Task: estimate the r2SCAN+rVV10 result for Ge$_7$Si (P-43m).
Answer: magnetization M 0.00 μB per atom

Task: estimate the r2SCAN result for TlSbO3 (R-3).
Answer: ρ$_{calc}$ 6.79 g cm⁻³, formation energy with respect to competing phases -101 meV per atom and cohesive energy E$_c$ 4.03 eV atom⁻¹

Task: estimate the r2SCAN result for Li3CoMn2O6 (C2).
Answer: shear modulus G 73 GPa and modulus of elasticity in tension 184 GPa

Task: estimate the r2SCAN+rVV10 result for the (021) surface of Cu2CdGeTe3S (Cm) (remark: may be polar).
Answer: surface energy 0.52 J m⁻²

Task: estimate the r2SCAN result for a (041) slab of Sr$_3$Ni$_2$Ga$_3$ (Cmcm) (spin-paired calculation) (remark: perhaps lowered by a distortion).
Answer: surface energy 0.60 J m⁻²

Q: What does r2SCAN+U give for TmCrO$_3$ (Pnma) (remark: 4f moments left out)?
A: The magnetization M is 0.00 μB per atom.

Task: estimate the r2SCAN result for a (110) slab of Fe$_5$Al$_8$ (I-43m).
Answer: surface energy 1.50 J m⁻²

Task: estimate the r2SCAN+U+rVV10 result for Ba2CuScO4 (P4/mmm).
Answer: ρ$_{calc}$ 5.53 g cm⁻³ and formation energy with respect to competing phases -38 meV per atom